| Formula | Symmetry | System | Method | Remark | Dislocation binding energy for a Fermi level 0.44 eV above the valence band maximum, positive if attractive [eV] | Dislocation binding energy for a Fermi level 2.44 eV above the valence band maximum, positive if attractive [eV] |
|---|---|---|---|---|---|---|
| SiC | P6_3mc | Ta_Si at the Si core of the basal-plane 30° Shockley partial dislocation, 4H polytype, Burgers vector 1/3⟨1-100⟩, line along ⟨11-20⟩, glide plane (0001), core structure: glide set, with its core atoms paired along the line, one defect per 12.3 Å of line | r²SCAN | this method missed its lab check in Si | 0.74 | 1.15 |